compound	case	method	remark	A_iso(²⁵Mg) [MHz]	anisotropic ²⁵Mg hyperfine coupling constant b (A∥ = a + 2b) [MHz]
Mg1 O1	Ti–F defect pair (Ti_Mg–F_O), charge 0, spin 3/2, about Cs symmetry, nucleus: Mg with 5 O at 2.03 to 2.13 Å, 2.93 Å from the atom with the most spin, mean of 2 alike	PBEsol on HSE06 geometries	the isotropic part lacks core polarization	-8.45	-0.49